DFT results

Within DFT (r2SCAN), a thallium dopant on a silicon site (site 3 of 3) in orthorhombic barium disilicide (sublattice concentration 1/16) is found to have a calculated gap between filled and empty levels of 0.180 eV.
The (11-20) surface of InAlSb2 in R3m (thickness t = 6.7 Å) was studied in DFT (r2SCAN), where its electron affinity equals 4.63 eV.
A neutral vacancy on the oxygen sublattice in IrIn8O8 in I4/mmm (periodic cell with 34 atoms) was studied in r²SCAN+D3(BJ)-ATM, where its density of states within about 0.4 eV of the Fermi level equals 0.128 states/eV per atom, its net spin moment of the cell equals 0.000 μB and its largest spin moment on one atom equals 0.000 μB.
Zr4Si4Te2SeS in I4mm was studied in PET-OMat-S (machine-learned potential), where its bulk modulus equals 68 GPa.
Within DFT-PBEsol, an indium dopant on a zinc site in BaZn3P3 in Pm-3n (sublattice concentration 1/12) is found to have a substitution energy of 0.28 eV.
A cobalt dopant on a nickel site in ZrNiSi2 in Cmcm (sublattice concentration 1/8) was studied in DFT (r2SCAN), where its lattice constant a equals 3.702 Å, its lattice constant b equals 16.45 Å, its lattice constant c equals 3.815 Å, its mean distance from the doped site to its 5 nearest neighbours equals 2.227 Å and its change in volume per atom equals -0.066 %.
Ru4Co3NiAl8 in I4/mmm was studied in AM05 (remark: doubtful: it includes the strain energy of another functional's geometry), where its energy of mixing from RuCoAl2 and RuNiAl2 in the P4/mmm structure equals -5.005 meV/atom.
Within MS-PBEl, the (11-20) surface of CaPdSeO6 in P312 (thickness t = 5.0 Å) is found to have an electron affinity of 5.39 eV.
Within WC, CaPtGe in P2_1/c is found to have a density of states within about 0.4 eV of the Fermi level of 0.290 states/eV per atom.
Within hybrid DFT (HSE06), Cu2SiSSe2 in Cmc21 is found to have a lattice constant a of 11.52 Å, a lattice constant b of 6.635 Å, a lattice constant c of 6.222 Å, a density of 4.821 g/cm³, a mean distance to the nearest neighbour of 2.248 Å and a shortest distance between two atoms of 2.198 Å.
Within r²SCAN+D3(BJ), a neutral vacancy on the phosphorus sublattice in Al2PAs in Pca2_1 (periodic cell with 32 atoms) is found to have a net spin moment of the cell of 1 μB and a largest spin moment on one atom of 0.128 μB.
Within WC, Ni3Fe4Cu in Cmmm is found to have a magnetic moment of 1.57 μB per atom.
A silver dopant on a nickel site (site 1 of 2) in Hf2TiPd2Ni2Sb4 in P1 (sublattice concentration 1/6) was studied in DFT (r2SCAN), where its density of states within about 0.4 eV of the Fermi level equals 0.383 states/eV per atom.
Within DFT (r2SCAN), Ta6PdRhPt4 in I4/mmm is found to have a calculated band gap of 0.00 eV.
Within PBEsol+DMFT, an iron dopant on a nickel site in full-Heusler Rh2NiSn (sublattice concentration 1/8) is found to have a largest lasting moment of a d shell in the paramagnet of 2.967 μB and a largest instantaneous moment of a d shell of 3.084 μB.
Within DFT (r2SCAN), the (110) surface of TaCoCuAl in P4mm (thickness t = 4.0 Å) is found to have a surface energy of 2.04 J/m².
Within hybrid DFT (HSE06), SnSi6Ge7 in Cm is found to have a calculated widest gap near the Fermi level of 0.837 eV and a calculated gap between filled and empty levels of 0.837 eV.
A gold dopant on a rhodium site (5-fold site) in La2Rh3ZnSi4 in P-4m2 (sublattice concentration 1/12) was studied in DFT (r2SCAN), where its substitution energy equals 0.64 eV.
Within DFT (r2SCAN), a neutral La vacancy in La2Rh3Ge in R-3m (24-atom cell) is found to have a mean outward shift of the defect site's first shell of neighbours of -0.077 Å and a largest shift of a host atom of 0.545 Å.
Within DFT-PBEsol, the (100) surface of TiCoGeSi in Pmn2_1 (thickness t = 3.8 Å) is found to have a work function of 4.66 eV.
Within hybrid DFT (HSE06), Sr3InAlSi2 in Imm2 is found to have a calculated band gap of 0.00 eV.
Within r²SCAN+D3(BJ)-ATM, a neutral titanium-on-tellurium antisite defect (site 6 of 7) in Zr3TiSeTe7 in P3m1 (periodic cell with 36 atoms) is found to have a density of states within about 0.4 eV of the Fermi level of 0.580 states/eV per atom.
Within DFT (r2SCAN), a neutral tin-on-antimony antisite defect (site 1 of 2) in AuSn5Sb4 in I4/mmm (periodic cell with 30 atoms) is found to have a mean outward shift of the defect site's first shell of neighbours of 0.000 Å and a largest shift of a host atom of 0.032 Å.
A neutral vacancy on the tantalum sublattice in ScTaRuIr in F-43m (periodic cell with 32 atoms) was studied in optB88-vdW, where its density of states within about 0.4 eV of the Fermi level equals 0.672 states/eV per atom.
TaWNb2Co6Al6 in I4mm was studied in PET-OMat-S (machine-learned potential), where its bulk modulus equals 155 GPa.
The (11-20) surface of HfPo in P6_3/mmc (thickness t = 7.4 Å) was studied in DFT-PBEsol, where its work function equals 3.68 eV.
Within DFT (r2SCAN), the (001) surface of scheelite-type CaMoO4 in I41/a (11.3 Å film) is found to have an ionization energy of 7.72 eV.
Within DFT (r2SCAN), Ti4C3Bi in P6_3/mmc is found to have a lattice constant a of 3.174 Å and a lattice constant c of 23.67 Å.
Lu substituting for Ba (site 1 of 2) in BaTiO3 in C2221 (1 in 6) was studied in MACE-MPA-0 (machine-learned potential), where its substitution energy equals -0.08 eV.
Within SOGGA11, a beryllium dopant on a manganese site in Heusler MnFe2Si (sublattice concentration 1/8) is found to have a density of states within about 0.4 eV of the Fermi level of 0.831 states/eV per atom, a spin polarisation near the Fermi level of 70.07 %, a net spin moment of the cell of 19 μB and a largest spin moment on one atom of 2.502 μB.
Within DFT-PBEsol, the (100) surface of Ca2Al3 in Fdd2 (7.6 Å film) is found to have a density of states within about 0.2 eV of the Fermi level of 0.715 states/eV per atom.
Nb substituting for Ti (14-fold site) in Ti3Co4Zn in R-3m (1 in 12) was studied in DFT (r2SCAN), where its lattice constant a equals 4.163 Å, its lattice constant c equals 20.46 Å, its mean distance from the doped site to its 14 nearest neighbours equals 2.738 Å and its change in volume per atom equals 0.868 %.